First-principles data

Within r2SCAN, IrTlTeO6 (Imma) is found to have a ΔE_hull of 44 meV per atom, a cohesive energy per atom of 4.10 eV atom⁻¹, a D_calc of 8.03 g/cm^3 and a formation enthalpy with spin-orbit coupling of -0.913 eV atom⁻¹.
Within r2SCAN, In2CuMg3Gd3 (P-62m) is found to have a cell volume per atom of 24.6 Å³/atom.
Within r2SCAN, AgPdSc (Cmcm) is found to have an ε′(633 nm) of 3.1 and an imaginary part of the dielectric function at 633 nm of 14.
In4BiTe2 (C2/m) was studied in r2SCAN+rVV10, where its dip position in the reflection spectrum equals 550 nm and its dip reflectance equals 46 %.